First-principles data

According to PET-OMAD-S (machine-learned potential), Mg2InSbO6 (space group R3) (-2% uniaxial strain along [0001]) has an energy relative to the unstrained cell of 2.782 meV/atom and a uniaxial stress, positive in tension of -3.842 GPa.

At the DFT (LDA) level, Co2Pt (space group Cmcm) (-1.2% uniaxial strain along [100]) shows an energy relative to the unstrained cell of 1.360 meV/atom and a uniaxial stress, positive in tension of -2.977 GPa.